First-principles data

compound	symmetry	case	functional	remark	result
KI2	I4/mmm	-	r²SCAN+rVV10 shifted to the HSE06 gap	-	α_dir(589 nm) 9.7 per μm
LaPtIn6	P4/mmm	-	r2SCAN	-	EFG tensor eigenvalue Vzz for Pt 4.68 ×10²¹ V/m²; asymmetry parameter η of the Pt EFG tensor 0.00
Co(0001) in contact with LaScO3(010)	-	-	r²SCAN+rVV10	-	separation between the metal and substrate slabs 1.55 Å
CaV2O6	C2/m	on the r2SCAN structure	evGW0	-	calculated band-gap energy 5.45 eV
BaSeS	Cccm	-	r²SCAN+rVV10 shifted to the HSE06 gap	-	long-wavelength refractive index 2.80; refractive index at 589 nm 4.14
Zn4BeS5	I-4m2	Zn self-interstitial	r²SCAN with HSE06 band edges	further charges may be stable	ε(0/2+) − Ev 2.76 eV; Ec − ε(0/2+) 0.99 eV
R-3 CaSnF6(11-20)/Fm-3m PbS(100) interface	-	-	r²SCAN+rVV10 with HSE06 band edges	this method missed its lab check	CBM of CaSnF6 relative to PbS 0.44 eV
Mg4P6N12Se	I-43m	for T = 600 K	r2SCAN	-	frequency at which the normalised accumulated lattice thermal conductivity reaches 50% 69 cm-1; frequency at which the normalised accumulated lattice thermal conductivity reaches 90% 218 cm-1
Sc2Ir	Fd-3m	193Ir Mössbauer spectroscopy	r2SCAN	-	quadrupolar splitting for Ir 0.23 mm/s; EFG tensor eigenvalue Vzz for Ir 1.46 ×10²¹ V/m²; asymmetry parameter η of the Ir EFG tensor 0.00
NiN2Se2	C2/m	-	HSE06 + SOC	-	S_undoped(300 K) 64 μV K⁻¹
Fdd2 Ag2O3(010) with a P43212 SiO2(001) overlayer	-	-	r²SCAN+rVV10	-	W_sep 1.89 J/m2; interface dipole 1.11 eV
Mg2Rh5B3	P4/mbm	-	r2SCAN	-	shear modulus G 51.3 GPa; universal anisotropy index (5G_V/GR + KV/KR − 6) 6.0